LDA run on (11-20) trigonal As2Mg2Sr surface [P-3m1, no. 164], 13.2 Å thick film finished: EA = 3.33 eV
PBEsol run on Ba2CaO6Te, (110)-oriented film, around 12 angstroms thick, outermost oxygen swapped out for selenium finished: EA = 3.97 eV